rhombohedral Al1 Bi1 Cd1 Te1 (space group R3m, No. 160), neutral Te vacancy (VTe); r²SCAN+rVV10; change of the net moment by a vacancy: 0.00 μB